fcc Au, C in an interstitial position, in the lowest form on its migration path by DFT-r2SCAN (remark: the same calculation in PBEsol missed its lab check) => elastic dipole P, with Pij = P δij (positive for expansion of the host) 13.0 eV
rocksalt TaC, Rh incorporated on the Ta sublattice by DFT-PBEsol (remark: not checked against measurements) => elastic dipole P, with Pij = P δij (positive for expansion of the host) -2.0 eV
zincblende GaP, Sb incorporated on the Ga sublattice, in its lowest form at each charge by DFT-HSE06 (remark: not checked against measurements) => one third of the trace of the isotropic elastic dipole tensor, Tr(P)/3, in the +1 charge state with the Fermi energy at the valence-band edge (positive if the defect expands the lattice) 8.5 eV
3C-SiC (F-43m), Pt incorporated on the Si sublattice, in its lowest form at each charge by DD-r2SCAN (remark: the spin is unsure; not checked against measurements) => one third of the trace of the isotropic elastic dipole tensor, Tr(P)/3, in the -1 charge state with the Fermi energy at the valence-band edge (positive if the defect expands the lattice) 11.3 eV